SrNa<sub>2</sub>O<sub>2</sub> (P-3m1), (11-20) face, 9.4-Å-thick slab by r2SCAN -> electron affinity 1.4 eV
RaFAt (P4/nmm), (101) face, 8.3-Å-thick slab by mBEEF -> electron affinity 1.5 eV
AgScTe<sub>2</sub> (R3m), (11-20) face, 4.2-Å-thick slab by HSE06 -> electron affinity 3.6 eV
In<sub>2</sub>Cs<sub>2</sub>As<sub>2</sub>O (C2/m), (010) face, 6.5-Å-thick slab by r2SCAN -> electron affinity 2.9 eV
AgCsSe<sub>4</sub> (P2<sub>1</sub>2<sub>1</sub>2<sub>1</sub>), (001) face, 13.9-Å-thick slab by MVS -> electron affinity 2.6 eV
YInSe2 (R3m), (11-20) surface, 6.1 Å film by LDA -> electron affinity 3.3 eV
Sr2ZnPAs (Cmc21), (100) surface, 8.4 Å film by GAM -> electron affinity 2.6 eV
AgRbS<sub>3</sub> (C2/c), (001) face, 7.0-Å-thick slab by HSE06 -> electron affinity 2.2 eV
fluorite NpO<sub>2</sub>, (110) face, 5.6-Å-thick slab by HISS -> electron affinity 1.1 eV
ZnBeTe<sub>2</sub> (I-42d), (110) face, 4.1-Å-thick slab by HSE06 -> electron affinity 2.6 eV
SnCdK<sub>2</sub>S<sub>4</sub> (I-42m), (001) face, 16.8-Å-thick slab by PBEsol -> electron affinity 5.5 eV
W2SeTe3 (Pmc21), sheet, 3 layers by LDA (remark: doubtful) -> electron affinity 3.8 eV
Sr3Al2Ge4 (C2/m), (110) surface, 3.9 Å film by r²SCAN+D3(BJ) -> electron affinity 2.7 eV
MgSn3O4, neutral Mg vacancy in a sheet, 32-atom cell by PBEsol (remark: doubtful) -> electron affinity 4.8 eV
SrPdTe (P-6m2), (11-20) surface, 6.9 Å film by r²SCAN+SOC -> electron affinity 3.3 eV
BiMnSe<sub>2</sub>Br (Pnma), (001) face, 12.7-Å-thick slab by PBEsol (remark: not the ground state) -> electron affinity 4.0 eV